DFT results

Within r2SCAN+rVV10, the etch step (*Si)2(*SiH)Si(OH) + HF(g) → (*Si)(*SiH)SiF(OH) + *SiH (HF breaking the Si-Si back bond) on H-terminated Si(100)-(2×1) (one H per dimer atom) (simulation box with 1.18 nm² in-plane area) (remark: its k-points omit Γ, so the gap may be too wide) is found to have a highest occupied level of the slab relative to the vacuum level before reaction of -5.13 eV and a slab conduction band minimum (CBM) including surface states, relative to vacuum, before reaction of -3.48 eV.

MoO₂Cl₂ adsorbate on a bare β-Ga₂O₃(010) slab (coverage 0.73 per nm², reacted: split into MoO2Cl (on Ga and O) and Cl (on Ga), 1 Mo-Cl bond opened) was studied in ωB97M-V//r2SCAN+rVV10 (remark: not checked against measurements; the surface is metastable, as it has a lower form; other products may be lower), where its reactive adsorption energy from the gas (negative if exothermic) equals -4.24 eV.

Within HISS, interstitial H near the a-SiO₂/a-InGaZnO₄ interface in structure model 2 (0.4 Å deep in the amorphous SiO₂ measured from interface #2, number of bonds: 1 to O for charge +1 e, 1 to Zn for charge -1 e) (remark: one site in one model; a metastable level in HSE06; the H stays a proton, with its electrons on the stack's own atoms; its depth differs with its charge; the same calculation in HSE06 missed its lab check) is found to have a (0/-1) charge transition level above the a-InGaZnO₄ VBM of 2.47 eV.

Within DFT-r2SCAN, F at the grain boundary of a Σ13 (510)[001] symmetric tilt bicrystal of bcc Mo (at interstitial sites, 3.95 atoms nm⁻² of solute) is found to have a shortest fluorine-molybdenum distance of 2.16 Å, a Bader charge of the F solute of -0.81 e and a normal expansion relative to the clean grain boundary of 0.45 Å.